Computed values

Crystal	System	Method	Remark	Core-level C 1s binding-energy shift (relative to C bonded to 3 H and O in gaseous Ti(C5Me5)(OMe)3) [eV]
α-cristobalite SiO2(101) with 4.9 single silanols per nm²	C atom (in C12H21O5Ti; bonded to 3 H and O; one of 2 alike) of the adsorbed product of the step O-Ti(C5Me5)(OMe)2* + O3 → O-Ti(OMe)2(C5Me5O3)* (earlier: Ti(C5Me5)(OMe)3 binds at O-H and loses OMe as MeOH), coverage 0.61 per nm²	PBEsol ΔSCF on r2SCAN+rVV10 geometries	not checked against measurements; the product may have lower forms	0.34